AlCrO3 [R3c], temperature: 600
functional: r2SCAN+U
r2SCAN+U BTE 4ph share of heat-carrying phonon scattering at T = 600 K: 5.2 %
r2SCAN+U BTE phonon MFP at 50% thermal conductivity accumulation at 600 K: 27.8 nm

LaCr3O6 [Pnma], temperature: 600
functional: r2SCAN+U
r2SCAN+U BTE 4ph share of heat-carrying phonon scattering at T = 600 K: 4.2 %
r2SCAN+U BTE phonon MFP at 50% thermal conductivity accumulation at 600 K: 27.6 nm

V2SiO4 [Fd-3m], temperature: 600
functional: r2SCAN+U
r2SCAN+U BTE 4ph share of heat-carrying phonon scattering at T = 600 K: 14.3 %
r2SCAN+U BTE phonon MFP at 50% thermal conductivity accumulation at 600 K: 34.9 nm

MgAlCrO4 spinel [Imma], temperature: 600
functional: r2SCAN+U
r2SCAN+U BTE 4ph share of heat-carrying phonon scattering at T = 600 K: 4.9 %
r2SCAN+U BTE phonon MFP at 50% thermal conductivity accumulation at 600 K: 48.2 nm

tetragonal LaVO4 [I4_1/amd]
functional: r2SCAN+U
r2SCAN+U BTE 4ph share of heat-carrying phonon scattering at T = 600 K: 13.2 %